## CuAu3 [I-43m], (111) surface
the study of adsorption in HSE06 (starting from r²SCAN's structures) results
HSE06-calculated oxygen adsorption energy ΔE_O: 1.28 eV
energy of adsorption of OH from the Heyd–Scuseria–Ernzerhof (HSE06) functional: -0.14 eV
difference in adsorption energy (O minus OH) at the HSE06 level: 1.42 eV